First-principles data

Compound; Case; Theory; Remark; Result
a-Al2O3 (7.2 OH/nm²); "C atom (in a molecule with no bond to the surface; bonded to 3 H and C; one of 2 alike) of intact adsorbed SiMe3(NEt2), adsorbate coverage of 0.90 per nm²"; r²SCAN+rVV10; "one small patch, and a learned potential made the glass; the surface is metastable, as it has a lower form"; "d(C–H) 1.09 Å; carbon–carbon bond length 1.52 Å; vertical offset Δz from the highest non-H atom of the pre-adsorption surface 1.6 Å"
bare TiN(100); C atom (bonded to 2 H and 2 C) of intact adsorbed Si(nPr)(OMe)3, coverage 0.56 per nm²; r²SCAN+rVV10; -; "d(C–H) 1.10 Å; length of the shortest carbon–carbon bond 1.52 Å; length of the longest carbon–carbon bond 1.54 Å; vertical offset Δz from the highest non-H atom of the pre-adsorption surface 2.9 Å"
clean Si(111)-(2×2) adatom–rest-atom surface; "C atom (bonded to H and 2 C, and to Si of the surface; one of 2 alike) of intact adsorbed aniline, adsorbate coverage of 0.65 per nm²"; r²SCAN+rVV10; the real surface's full reconstruction is left out; "d(C–H) 1.09 Å; length of the shortest carbon–carbon bond 1.48 Å; length of the longest carbon–carbon bond 1.49 Å; C(adsorbate)-Si(surface) bond distance 2.01 Å; vertical offset Δz from the highest non-H atom of the pre-adsorption surface 1.9 Å"
trimethylsilylated α-cristobalite SiO2(101) (2.4 OSiMe3/nm², 2.4 OH/nm²); "C atom (in a molecule with no bond to the surface; bonded to 2 H and 2 C; one of 2 alike) of intact adsorbed BuPO3H2, adsorbate coverage of 0.61 per nm²"; r²SCAN+rVV10; one of several forms of this termination; "d(C–H) 1.10 Å; carbon–carbon bond length 1.52 Å; vertical offset Δz from the highest non-H atom of the pre-adsorption surface 2.4 Å"
bare (110)-oriented tungsten surface; "C atom (in C8H21N2Si; bonded to 3 H and C; one of 3 alike) of reacted SiH2(NEt2)2 (split into C8H21N2Si (on W) and H (on W)), adsorbate coverage of 0.67 per nm²"; r²SCAN+rVV10; other products may be lower; "d(C–H) 1.09 Å; carbon–carbon bond length 1.52 Å; vertical offset Δz from the highest non-H atom of the pre-adsorption surface 5.5 Å"
hydroxylated wurtzite ZnO(0001), with 5.6 bridging OH per nm²; C atom (bonded to 2 H, C and S) of intact adsorbed EtSH, coverage 0.92 per nm²; r²SCAN+rVV10; "the slab has an unscreened polarization field; at best metastable, as a reacted form is lower; a bond of the surface opens"; "d(C–H) 1.09 Å; carbon–carbon bond length 1.51 Å; d(C–S) 1.83 Å; vertical offset Δz from the highest non-H atom of the pre-adsorption surface 1.9 Å"
a-Ta2O5 (4.7 OH/nm²); "C atom (in C7H12NOZr; bonded to H, 2 C and Zr; one of 5 alike) of the adsorbed product of the step O-Zr(C5H5)(NMe2)2* + H2O → O-Zr(C5H5)(NMe2)(OH)* + HNMe2 (earlier: ZrCp(NMe2)3 binds at O-H and loses NMe2 as HNMe2), adsorbate coverage of 0.79 per nm²"; r²SCAN+rVV10; "one small patch, and a learned potential made the glass; the surface is metastable, as it has a lower form; the product may have lower forms"; "d(C–H) 1.08 Å; length of the shortest carbon–carbon bond 1.41 Å; length of the longest carbon–carbon bond 1.42 Å; d(C–Zr) 2.51 Å; vertical offset Δz from the highest non-H atom of the pre-adsorption surface 1.6 Å"
a-HfO2 (6.7 OH/nm²); "C atom (in a molecule with no bond to the surface; bonded to H, N and C; one of 2 alike) of intact adsorbed pyrrole, adsorbate coverage of 0.84 per nm²"; r²SCAN+rVV10; one small patch, and a learned potential made the glass; "d(C–H) 1.08 Å; d(C–N) 1.37 Å; carbon–carbon bond length 1.37 Å; vertical offset Δz from the highest non-H atom of the pre-adsorption surface -0.6 Å"
Si0.5Ge0.5(100)-(2×1), with one Cl on each dimer atom; "C atom (in C4H10Al; bonded to 3 H and C; one of 2 alike) of reacted AlEt3 (split into C4H10AlCl (with Cl from the slab, with no bond to the surface) and C2H5 (on Si)), coverage 0.82 per nm²"; r²SCAN+rVV10; "one random arrangement of the alloy; other products may be lower"; "d(C–H) 1.09 Å; carbon–carbon bond length 1.53 Å; vertical offset Δz from the highest non-H atom of the pre-adsorption surface 2.7 Å"
Ru(0001) surface with a 1/4 ML p(2×2) oxygen adlayer in hcp hollow sites; "C atom (bonded to H and C, and to 2 Ru of the surface; one of 2 alike) of intact adsorbed C2H2, adsorbate coverage of 0.99 per nm²"; r²SCAN+rVV10; -; "d(C–H) 1.09 Å; carbon–carbon bond length 1.39 Å; shortest C–Ru bond length to the surface 2.04 Å; longest C–Ru bond length to the surface 2.16 Å; vertical offset Δz from the highest non-H atom of the pre-adsorption surface 0.6 Å"
hydroxylated (-111) surface of monoclinic ZrO2 with 4.5 bridging OH groups per nm²; "C atom (in C7H10NZr; bonded to 2 H, N and Zr) of the adsorbed product of the step O-Zr(C5H5)(NMe2)2* → O-Zr(C5H5)(NMeCH2)* + HNMe2 (earlier: ZrCp(NMe2)3 binds at O-H and loses NMe2 as HNMe2), adsorbate coverage of 0.75 per nm²"; r²SCAN+rVV10; the product may have lower forms; "d(C–H) 1.09 Å; d(C–N) 1.46 Å; d(C–Zr) 2.22 Å; vertical offset Δz from the highest non-H atom of the pre-adsorption surface 1.7 Å"
Mo(110) with one threefold-site O atom per two top-layer Mo atoms (2×1 periodicity); "C atom (in C3H8N; bonded to 3 H and N) of reacted Hf(NEtMe)4 (split into C9H24HfN3 (on Mo and O) and C3H8N (on Mo)), adsorbate coverage of 0.55 per nm²"; r²SCAN+rVV10; other products may be lower; "d(C–H) 1.10 Å; d(C–N) 1.46 Å; vertical offset Δz from the highest non-H atom of the pre-adsorption surface 1.6 Å"
Ge(100)-(2×1):H with H–Ge–Ge–H dimers; "C atom (in C4H10AlO; bonded to 3 H and C; one of 2 alike) of the adsorbed product of the step Ge-H* + AlMe2(OiPr) → Ge-AlMe(OiPr)* + CH4, adsorbate coverage of 0.78 per nm²"; r²SCAN+rVV10; the product may have lower forms; "d(C–H) 1.09 Å; carbon–carbon bond length 1.52 Å; vertical offset Δz from the highest non-H atom of the pre-adsorption surface 4.2 Å"
(0001) face of hexagonal-phase La2O3 after hydroxylation, with OH at an areal density of 10.0 nm⁻²; "C atom (in C9H24N3Zr; bonded to 3 H and C; one of 3 alike) of the adsorbed product of the step O-H* + Zr(NEtMe)4 → O-Zr(NEtMe)3* + HNEtMe, adsorbate coverage of 0.83 per nm²"; r²SCAN+rVV10; "one of several forms of this termination; the surface is metastable, as it has a lower form; the product may have lower forms"; "d(C–H) 1.09 Å; carbon–carbon bond length 1.53 Å; vertical offset Δz from the highest non-H atom of the pre-adsorption surface 3.8 Å"